Computed values

Within rev-vdW-DF2, an ordered monolayer of the alcohol C10H5F17O (R-OH → RO* + H*, R = 1H,1H,2H,2H-perfluorodecyl, H* on a surface anion) on unpassivated (110) face of rutile-structured TiO2 (remark: not checked against measurements; sensitive to the slab's thickness; a small difference, which magnifies errors; at one density or more, protons moved, so the layer isn't quite the equation's product) is found to have a grafting energy per additional molecule between grafting densities of 2.61 and 3.49 nm⁻² (negative = favourable) of -2.1 eV.